Calculated properties

RPBE//r2SCAN+rVV10 gives the reaction SiH4(g) + Cl* → H* + SiH3Cl(g) (exchange with a surface group; the two bonds swap partners) at a surface Si atom on Cl-covered Si(001)-2×1 (2.36 nm² cell) (remark: not checked against measurements) an E_ads before reaction (negative = bound) of 0.08 eV, a ΔE_rxn from the separated reactants to the separated products of -0.19 eV and an energy of the adsorbed products relative to the separated reactants, before desorption of 0.84 eV.